Task: estimate the DFT-PBEsol result for orthorhombic hafnium niobium titanium oxide (HfNbTi$_2$O$_8$) [No. 35] (at 2.5 GPa) (remark: doubtful).
Answer: electronic density of states near the Fermi level (within about 0.4 eV) 0.347 states/eV per atom and spin polarization near the Fermi level 34.76 %

Task: estimate the rev-vdW-DF2 result for NbPtSe2Te2 [P2/m].
Answer: electronic density of states near the Fermi level (within about 0.2 eV) 0.716 states/eV per atom

Task: estimate the PBE+U result for rhombohedral CaNiC$_2$O$_6$ [No. 148].
Answer: cell volume per atom 10.9 Å³/atom

Q: What does DFT-PBE give for monoclinic gallium aluminum indium phosphide (Ga$_6$AlInP$_8$) [No. 6] (-1.6% uniaxial strain along [010])?
A: The cell volume per atom is 21.3 Å³/atom.

Q: What does DFT-PBEsol give for Sn5Ge2Si5 [Pmm2]?
A: The cell volume per atom is 26.1 Å³/atom.

Task: estimate the DFT (r2SCAN) result for Ag3In [P-3m1] (+1.2% biaxial strain in the (0001) plane).
Answer: ε$_⊥$ (normal to the (0001) plane) -0.952 %

Q: What does DFT-PBE give for a free-standing 2D crystal of indium(II) selenide?
A: The E$_{vac}$ − E$_{CBM}$ is 4.67 eV.

Task: estimate the DFT-PBEsol result for Bi2NiAlO6 [R3].
Answer: theoretical density 8.917 g/cm3, average nearest-neighbour interatomic distance 2.001 Å, a-axis length 5.408 Å, cell parameter along the c axis 13.23 Å and Ni-site bond length averaged over the 6 nearest neighbours 1.961 Å

Task: estimate the DFT-PBE result for cubic scandium titanium nitride (Sc$_3$TiN$_4$) [No. 221] (+3% uniaxial strain along [111], other dimensions held).
Answer: electronic density of states near the Fermi level (within about 0.2 eV) 0.169 states/eV per atom

Task: estimate the DFT-PBE result for trigonal HfTa$_2$S$_5$Se [No. 156].
Answer: electronic density of states near the Fermi level (within about 0.2 eV) 0.427 states/eV per atom

Task: estimate the DFT-PBE result for orthorhombic indium aluminum nitride (InAlN$_2$) [No. 31].
Answer: lowest ω$_{opt}$(Γ) (< 0 if imaginary) 101.0 cm^-1

Task: estimate the PET-OMAD-S (machine-learned potential) result for C40 tungsten silicide.
Answer: E$_{form}$ -0.39 eV/atom
In experiments on WSi2 (tetragonal, I4/mmm), the formation enthalpy is -0.321 eV/atom.